First-principles data

With HSE06, we obtain for a neutral Ni-on-P antisite in CeNi2P2 (space group I4/mmm) (25-atom cell) (remark: doubtful: the average over energy may be far from the value at the Fermi level itself, and can even change the other way) a density of states within about 0.4 eV of the Fermi level of 0.402 states/eV per atom.
Calculations on Ta3NbNi4Pt4 (space group Pmm2, No. 25) with PBEsol yield a mean distance from Ta to its 12 nearest neighbours of 2.730 Å.
Calculations on La2AlSi (space group P21/m, No. 11) with PBEsol yield a density of states within about 0.2 eV of the Fermi level of 0.907 states/eV per atom, a shear modulus (Hill average) of 23.78 GPa, a Young's modulus (Hill average) of 62.76 GPa, a Poisson's ratio (Hill average) of 0.319, a longitudinal speed of sound in a polycrystal of 4.138 km/s and a transverse speed of sound in a polycrystal of 2.132 km/s.
Calculations on Pd8Al15Co (space group F-43m, No. 216) with PBEsol yield a density of states within about 0.4 eV of the Fermi level of 0.454 states/eV per atom, a spin polarisation near the Fermi level of -11.97 % and a largest spin moment on one atom of 0.964 μB.
With HSE06, we obtain for In on the Ge site (In(Ge)) in kesterite Cu2ZnGeS4 (1 in 4) (remark: doubtful: it includes the strain energy of another functional's geometry) a substitution energy of 0.41 eV.
Calculations on the (1 0 0) face of Au4Cu (space group I4/m, No. 87) (9.6 Å film) with vdW-DF-cx yield a work function of 5.00 eV.
With r2SCAN, we obtain for neutral antisite In on the Co sublattice (In(Co)) in Co4InSe8 (space group F-43m, No. 216) (26-atom cell) a density of states within about 0.4 eV of the Fermi level of 0.545 states/eV per atom.
With PBEsol, we obtain for Zr2GaC (space group R3m) a density of states within about 0.4 eV of the Fermi level of 0.458 states/eV per atom.
Calculations on As substituting for Te (site 1 of 3) in Hg6SeTe5 (space group P2) (1 in 10) with HSE06 yield a calculated widest gap near the Fermi level of 0.954 eV and a calculated gap between filled and empty levels of 0.000 eV.
With PBEsol, we obtain for Ba6RuOsN6O (space group R3, No. 146) a volume of 20.8 Å³/atom.
Calculations on Zn substituting for Pd (next to 7 Mg, 6 Pd and 1 Sn) in Mg5Pd6Sn (space group P2/m) (1 in 12) with WC yield a density of states within about 0.4 eV of the Fermi level of 0.351 states/eV per atom.
With HSEsol+SOC, we obtain for the (11-20) face of RbLi2InCl6 (space group R-3, No. 148) (6.4 Å film) a calculated smallest direct gap of 4.699 eV.
Calculations on In2Ga6Se7S (space group Cm, No. 8) with r2SCAN+D3(BJ) yield an electron effective mass of 0.16 m_e.
With HSE06, we obtain for Sn on the As site (Sn(As)) in SrCuAs (space group P63/mmc, No. 194) (12.5% Sn) a calculated gap between filled and empty levels of 0.000 eV.
With rev-vdW-DF2, we obtain for a thin (110)-oriented layer of YAuCuIn (about 10 Å thick, with Pt for the outermost Au) (remark: doubtful) a density of states within about 0.2 eV of the Fermi level of 0.609 states/eV per atom.
With EAM (force field), we obtain for the (110) surface of Fe5CoPt4 (space group Pmmm) (8.6 Å film) a surface energy of 2.34 J/m2.